Simulation summary

MnCoPd2Ni8 (space group P-1) by PBEsol -> energy of mixing from CoPdNi4 and MnPdNi4 in the C2/m structure -4.408 meV/atom, Poisson's ratio (Hill average) 0.302, longitudinal speed of sound in a polycrystal 5.902 km/s, transverse speed of sound in a polycrystal 3.141 km/s, elastic Debye temperature 464.9 K